crystal & space group & case & functional & remark & result \\
\hline
α-quartz SiO2 & P3221 & Cr on Si's site, charge -2, spin 2, about C2 symmetry, nucleus: O with 2 Si at 1.59 to 1.64 Å, 4.34 Å from the atom with the most spin, mean of 2 alike & r2SCAN on HSE06 geometries & - & quadrupole coupling eQVzz/h of ¹⁷O -4.58 MHz; net spin on the atom (in its Voronoi cell) 0.003 electrons \\
vacuum-separated Hf0.5Zr0.5O2 (111) slab containing 5 cation layers and constructed from the monoclinic structure (space group P21/c) & - & strained +3% along both in-plane axes, Hf and Zr on alternating atomic planes, nothing adsorbed & r2SCAN+rVV10 & not checked against measurements & effective coordination number in cation layer 1 (counted from the surface, mean of both faces) 5.2; effective coordination number in cation layer 2 (counted from the surface, mean of both faces) 6.6; effective coordination number in cation layer 3 (counted from the surface, mean of both faces) 6.6 \\
gas-phase reaction SiF(CH3)3 → SiF(CH2)(CH3) + CH4 & - & - & ωB97M-V//PBE0-D3(BJ) & this method missed its lab check on main-group barriers & activation enthalpy at 298 K (one step) 367.2 kJ/mol \\
freestanding anatase-phase (I41/amd) TiO2 nanosheet with (100) faces and 8 cation layers & - & 2×1 supercell, 10 H2O adsorbed on each surface per 72 Å² cell & r2SCAN+rVV10 & not checked against measurements & effective coordination number in cation layer 1 (counted from the surface, mean of both faces) 5.5; effective coordination number in cation layer 2 (counted from the surface, mean of both faces) 5.9; effective coordination number in cation layer 3 (counted from the surface, mean of both faces) 5.9; effective coordination number in cation layer 4 (counted from the surface, mean of both faces) 6.0 \\
dissociative electron attachment to gas-phase SiH2ClI yielding SiH2Cl⁻ + I & - & - & B2GP-PLYP-D3(BJ)//ωB97X-D3(BJ) & not checked against measurements & thermochemical threshold energy at 0 K 1.40 eV \\
gaseous HNCO⁺ & - & doublet, cation of: isocyanic acid & ωB97X-D3(BJ) & - & Hirshfeld charge on the O atom 0.11 e; Hirshfeld charge on the C atom 0.49 e; Hirshfeld charge on the NH group 0.40 e; Hirshfeld spin population on the O atom 0.26; Hirshfeld spin population on the C atom 0.02; Hirshfeld spin population on the NH group 0.72 \\
clean Ru(0001) & - & surface Ru atom (bonded to 9 Ru, and to 2 C and Ru of the adsorbate; 0.2 Å above the adsorbate-free surface's top heavy atom) beside reacted RuCp2 (split into C10H9Ru (on Ru) and H (on Ru)), at a coverage of 0.99/nm² & r2SCAN on r2SCAN+rVV10 geometries & other products may be lower & Bader charge of Ru (ground state) 0.11 e; Bader charge of Ru (with the core hole, counting its charge) -0.19 e \\
gas-phase oxidative addition Ru(chd)(CO)2 + SiH4 → RuH(SiH3)(chd)(CO)2 & - & chd: 1,3-cyclohexadiene & ωB97X-D3(BJ) & the bond is only partly broken in the product & reaction entropy at 298 K and 1 bar -153.7 J/(mol K); zero-point contribution to the reaction enthalpy 8.9 kJ/mol \\
O vacancy with added F near the amorphous HfO2/amorphous In2O3 interface & - & z = 6.5 Å into amorphous In2O3, with z = 0 at interface 1 & r²SCAN & one site in one model; a lower structure may be missing; not checked against measurements & binding energy (positive if bound) relative to interstitial F 5.8 Å into the amorphous In2O3 (Fermi level at the VBM of amorphous In2O3) 1.03 eV; binding energy (positive if bound) relative to interstitial F 5.8 Å into the amorphous In2O3 (Fermi level at mid-gap of amorphous In2O3) 1.97 eV; binding energy (positive if bound) relative to interstitial F 5.8 Å into the amorphous In2O3 (Fermi level at the CBM of amorphous In2O3) 1.97 eV \\
zinc-blende CSi & - & point defect As_Si, charge state +1, free-carrier scattering neglected, defect concentration 1 × 10²⁰ cm⁻³, T = 300 K, RTA & PBEsol (partly with r2SCAN force constants) + T-matrix and Boltzmann transport & the same calculation in r2SCAN missed its lab check on dopants that give free carriers; the defect's scattering is probably a little low; may not be converged in the phonon mesh & phonon frequency (below which 50% of the heat is carried) 3.3 THz; phonon mean free path (below which 50% of the heat is carried) 790 nm \\
S-substitutional Sb in freestanding ML 1T-SnS2 & - & - & dielectric-dependent range-separated hybrid r2SCAN & such values missed their lab check & transition level above valence band (0/-1) 2.08 eV; transition level below conduction band (0/-1) 1.51 eV; transition level relative to the vacuum level (0/-1) -5.95 eV \\
clean TiN(100) & - & reaction Ru(EtCp)2 → C14H17Ru* + H* (by C-H scission, on the surface's metal atoms; Ru(EtCp)2 = bis(ethylcyclopentadienyl)ruthenium) at a full inhibitor layer of hexanethiol (bound by HexSH → C6H13S* + ½ H2; 5.6 per nm²), A = 1.78 nm², P = 10 Pa & transition-state theory on optB88-vdW//r2SCAN+rVV10 & not checked against measurements; from a constrained structure, not a true saddle; its electronic state is in doubt; with estimated vibrations & Arrhenius activation energy of the reaction from the adsorbed state (250 °C) 6.93 eV; log10 of the rate constant of the reaction from the adsorbed state in s⁻¹ (250 °C) -53.2 \\
amorphous Ga-Zn oxide (Ga:Zn = 5:1) & - & Ga atom (neighbours O at 1.79, 1.84 and 1.90 Å; nearest metal Ga at 2.66 Å; 2.11 Å from the defect) with the most spin in its sphere at an O vacancy (charge +1; the missing O was bonded to 3 Ga; nearest metals Ga at 1.9 Å, Ga at 2.1 Å, Ga at 2.4 Å, Ga at 2.4 Å and Ga at 3.2 Å) & r²SCAN & not checked against measurements; a learned potential made the glass; this method's Ga and In couplings were 30 to 70% too small in two measured radicals; the isotropic part lacks core polarization; this form is never the stable one in HSE06 & isotropic ⁶⁹Ga hyperfine coupling 1086 MHz; principal ⁶⁹Ga hyperfine value (smallest in size) 1019 MHz; principal ⁶⁹Ga hyperfine value (middle in size) 1022 MHz; principal ⁶⁹Ga hyperfine value (largest in size) 1215 MHz \\
splitting of CCCHO* into co-products HCO* and C2* on the (110) face of molybdenum & - & - & harmonic transition-state theory on rev-vdW-DF2 & this method missed its lab check on barriers & log10 of the forward rate constant in s⁻¹ (200 °C) 5.1; log10 of the forward rate constant in s⁻¹ (300 °C) 6.6; log10 of the forward rate constant in s⁻¹ (400 °C) 7.7; log10 of the backward rate constant in s⁻¹ (300 °C, per site at unit coverages) 1.7 \\
amorphous In-Ga-Zn oxide (In:Ga:Zn = 5:1:6) & - & In atom (neighbours O at 2.14, 2.14, 2.15, 2.18, 2.20 and 2.36 Å; nearest metal Zn at 2.99 Å; 4.17 Å from the defect) at an O vacancy holding two H (charge +1; as two H on metals; the missing O was bonded to 2 In and 1 Ga; nearest metals Ga at 1.7 Å, In at 2.1 Å, Zn at 3.1 Å, In at 3.3 Å and Zn at 3.3 Å) & r²SCAN & a learned potential made the glass; the structure isn't a minimum in HSE06; this method's Ga and In couplings were 30 to 70% too small in two measured radicals; the isotropic part lacks core polarization; this form is never the stable one in HSE06 & isotropic ¹¹⁵In hyperfine coupling -28.0 MHz; principal ¹¹⁵In hyperfine value (smallest in size) -24.2 MHz; principal ¹¹⁵In hyperfine value (middle in size) -29.5 MHz; principal ¹¹⁵In hyperfine value (largest in size) -30.4 MHz \\
dissociative electron attachment to gas-phase GeF3(NH2) forming NH2⁻ and GeF3 & - & - & PBE0-D3(BJ)//ωB97X-D3(BJ) & not checked against measurements & thermochemical threshold energy at 0 K 3.19 eV \\